[PBEsol] FeCr2O4 (ferrous chromite) (Fd-3m, cubic), biaxially strained by +2% in the (001) plane: density = 5.173 g/cm³, mean distance to the nearest neighbour = 1.966 Å, shortest distance from Fe to its first shell of neighbours = 1.963 Å, longest distance from Fe to its first shell of neighbours = 1.963 Å, strain normal to the (001) plane = -2.325 % [observed: unstrained FeCr2O4 (chromite, spinel, Fd-3m): density 5.09 g/cm³ (X-ray density)]
[r2SCAN] Mg2TiO4 (P4122), -1.5% biaxial strain in the (001) plane: hole mass (harmonic mean over directions) = 1.971 m_e
[PBEsol0] tetragonal silicon(IV) sulfide, biaxially strained by -0.75% in the (001) plane: calculated smallest direct gap = 4.427 eV
[PBE] GaAlO3 (gallium aluminum oxide) (Cm, monoclinic), biaxially strained by -0.75% in the (100) plane: mean electron mass = 0.32 electron masses
[PBE+D3(BJ)] ordered Mg0.5Zn0.5Te (P-4m2, tetragonal): hole mass (harmonic mean over directions) = 0.285 m_e
[HSE06] Cs2LiInCl4 (cesium lithium indium chloride) (P4mm, tetragonal): calculated band gap = 3.8 eV
[PW91] Si2CN4 (Aea2, orthorhombic), +2.4% (001) biaxial strain, out-of-plane dimension fixed: energy relative to the unstrained cell = 17.33 meV/atom, mean in-plane stress, positive in tension = 8.709 GPa
[PET-OMAD-S (machine-learned potential)] NaGaSeTe (P4/mmm, tetragonal): lowest optical phonon at the zone centre (negative if imaginary) = -102.1 cm⁻¹